Calculated properties

InGaO3 [R3c]; an optimally tuned hybrid with spin-orbit coupling; calculated band gap 3.9 eV [measured: InGaO3 (β-Ga2O3 type, C2/m): band gap 3.3 eV (approximate)]